{"compound": "MgSb4O8", "space_group": "P-1", "method": "PBEsol+D3(BJ)", "remark": "doubtful: it includes the strain energy of another functional's geometry", "ΔE_f [eV/atom]": -1.53}
{"compound": "GaH3", "space_group": "Immm", "method": "SevenNet-l3i5 (machine-learned potential)", "remark": "doubtful: it includes the strain energy of another functional's geometry", "ΔE_f [eV/atom]": 0.22}
{"compound": "Ti5Sc", "space_group": "P-62m", "method": "DFT-HSE06", "remark": "doubtful: it includes the strain energy of another functional's geometry", "ΔE_f [eV/atom]": 0.03}
{"compound": "GaIn5Rh4Ru2", "space_group": "I4mm", "method": "DFT-PBEsol", "ΔE_f [eV/atom]": -0.32}
{"compound": "Rb2Cs2Zn4As3P", "space_group": "Cm", "method": "DFT-r2SCAN", "ΔE_f [eV/atom]": -0.56}
{"compound": "Ru2NbCN2", "space_group": "Amm2", "method": "DFT-r2SCAN", "ΔE_f [eV/atom]": -0.03}
{"compound": "LiRbI2", "space_group": "Immm", "method": "r²SCAN+D3(BJ)-ATM", "remark": "doubtful: it includes the strain energy of another functional's geometry", "ΔE_f [eV/atom]": -1.74}
{"compound": "Pt8Pd", "space_group": "I4/mmm", "method": "PET-OMat-S (machine-learned potential)", "ΔE_f [eV/atom]": -0.01}
{"compound": "GaIn4P2As3", "space_group": "Imm2", "method": "vdW-DF-cx", "remark": "doubtful: it includes the strain energy of another functional's geometry", "ΔE_f [eV/atom]": -0.18}
{"compound": "Zn3Au4Sn", "space_group": "Im-3m", "method": "OFR2", "remark": "doubtful: it includes the strain energy of another functional's geometry", "ΔE_f [eV/atom]": -0.05}
{"compound": "SnPt3S4Se2Te2", "space_group": "P1", "method": "HSE06+D3(BJ)", "ΔE_f [eV/atom]": -0.47}
{"compound": "Nb2ZrSe4Te2", "space_group": "P3m1", "method": "r²SCAN+D3(BJ)", "ΔE_f [eV/atom]": -0.95}
{"compound": "ZrAuAg2", "space_group": "I-4m2", "method": "WC", "remark": "doubtful: it includes the strain energy of another functional's geometry", "ΔE_f [eV/atom]": -0.25}
{"compound": "Bi5Ga2In3", "space_group": "R3m", "method": "r²SCAN+SOC", "remark": "doubtful: it includes the strain energy of another functional's geometry", "ΔE_f [eV/atom]": -0.03}
{"compound": "chalcopyrite TlAgSe2", "method": "AM05", "ΔE_f [eV/atom]": -0.17}
{"compound": "Ca4YScSe6", "space_group": "C2/m", "method": "r²SCAN+SOC", "ΔE_f [eV/atom]": -2.15}